Computed values

formula	system	theory	remark	I_IR per cell (E ⊥ surface) [km/mol]
amorphous SiO₂ slab bearing 4.1 OH per square nanometer of surface	band of the C-C stretch of CH3 bonded to C (mixed with the N-C stretch of CH2 bonded to C and N; the lower in wavenumber of 2 such; one mode per cell) at the reacting site before the step O-H* + (O)2Hf(NEtMe)2* → (O)3Hf(NEtMe)* + HNEtMe (earlier: Hf(NEtMe)4 binds at O-H and loses NEtMe as HNEtMe, then the grafted group loses NEtMe as HNEtMe to another O-H), 1.5 nm² cell	rev-vdW-DF2	not checked against measurements; one small patch, and a learned potential made the glass	0.2